Computed values

| formula | symmetry | system | theory | remark | result |
|---|---|---|---|---|---|
| PbRuTeO6(11-20) | P312 | 7.9-Å-thick slab | HLE16 | - | maximum spin magnetic moment on a single atom 1.713 μB |
| antifluorite Mg2C | - | Co-on-Mg substitution, sublattice concentration 1/32 | DFT (PBEsol) | - | M_tot per cell 3 μB; maximum spin magnetic moment on a single atom 1.940 μB |
| Ca2Pt3AlGe4 | P-4m2 | neutral Pt monovacancy (5-fold site), 30-atom simulation cell, with respect to the elemental phases | DFT (PBEsol) | - | E_form 1.75 eV |
| SrRhAs | P63/mmc | (11-20) surface, 8.3 Å film | r²SCAN+SOC | - | vacuum work function 3.43 eV |
| WSeTe | Pmmn | - | r²SCAN+rVV10 | - | unit-cell parameter a 3.419 angstrom; unit-cell edge length b 13.87 angstrom; c 5.917 angstrom |
| Zr3V3C | Fd-3m | Sn-on-vanadium substitution (site 2 of 2), sublattice concentration 1/12 | r2SCAN meta-GGA | - | unit-cell parameter a 12.28 angstrom; average of the 6 shortest interatomic distances from the doping site 2.761 angstrom; lattice volume change on a per-atom basis 1.588 % |
| Ga2SeS | R3m | sheet, 3 layers | rev-vdW-DF2 | doubtful | E_vac − E_CBM 4.06 eV |
| BaGa2O4 | P6322 | - | r2SCAN meta-GGA | - | volume per atom 15.9 Å³ per atom |
| PdNi2B | Cmcm | C substituting for B, 1 in 6 | DFT (PBEsol) | - | energy of substitution 1.85 eV |
| InGa3Al2Te6 | Cm | - | HSE06+D3 | - | mass per unit volume 4.949 g/cm³; average nearest-neighbor distance 2.592 angstrom; unit-cell parameter a 17.97 angstrom; unit-cell edge length b 4.122 angstrom; c 10.71 angstrom; ∠(a, c) of the conventional cell 104.7 ° |
| Pt4PdCu4 | I4/mmm | neutral H interstitial, 27 atoms/cell | HSE06 hybrid DFT | - | density of electronic states g(E) within roughly 0.4 eV on either side of the Fermi level 0.420 states/eV per atom |
| Mn2Zn5(100) | C2/c | 11.7-Å-thick slab | r2SCAN meta-GGA | not the ground state | density of electronic states g(E) within roughly 0.2 eV on either side of the Fermi level 0.449 states/eV per atom; degree of spin polarisation around EF -42.24 %; maximum spin magnetic moment on a single atom 3.922 μB |
| YScPt4Al2 | P-6m2 | Sn-on-Al substitution, sublattice concentration 1/8 | PET-OMat-S (machine-learned potential) | - | energy of substitution 0.90 eV |
| LaIrGe2Si(100) | I4mm | 6.6-Å-thick slab | HSE06 hybrid DFT | - | vacuum work function 4.08 eV |
| Sn3Sb2Se6(10-10) | P-31m | 12.1-Å-thick slab | DFT-LDA | doubtful: the cell's symmetry or starting geometry may have kept it from a lower structure | vacuum work function 4.58 eV |
| PuOI | P4/nmm | sheet, 2 ML | DFT-LDA | doubtful | density of electronic states g(E) within roughly 0.2 eV on either side of the Fermi level 2.075 states/eV per atom; degree of spin polarisation around EF 100 % |
| cubic GaN | - | Cu-on-Ga substitution, sublattice concentration 1/16 | PET-OMat-S (machine-learned potential) | - | energy of substitution 3.96 eV |
| MgHfZnCd | Pmmm | - | PET-OMat-S (machine-learned potential) | - | volume per atom 19.6 Å³ per atom |
| gray As | R-3m | sheet, 1L nanosheet | HSE06+D3(BJ) | - | E_vac − E_CBM 3.54 eV |
| ZrIrGa5 | P4/mmm | neutral Ir monovacancy, 28 atoms/cell | r²SCAN+SOC | - | density of electronic states g(E) within roughly 0.4 eV on either side of the Fermi level 0.337 states/eV per atom |
| Hf2CoSi2 | C2/m | Ge-on-Si substitution (next to 3 Co, 5 Hf and 1 Si), sublattice concentration 1/12 | SG4 | - | density of electronic states g(E) within roughly 0.4 eV on either side of the Fermi level 0.596 states/eV per atom |
| D022 NbAl3 | - | Sb-on-Al substitution (site 1 of 2), sublattice concentration 1/27 | DFT-LDA | doubtful: it includes the strain energy of another functional's geometry | energy of substitution 1.97 eV |
| CoRuNi4Cu6 | Cm | - | r2SCAN meta-GGA | - | density of electronic states g(E) within roughly 0.4 eV on either side of the Fermi level 0.718 states/eV per atom; degree of spin polarisation around EF -37.22 %; maximum spin magnetic moment on a single atom 1.937 μB |
| 3R-NbSe2 | - | - | BEEF-vdW | - | density of electronic states g(E) within roughly 0.4 eV on either side of the Fermi level 0.737 states/eV per atom |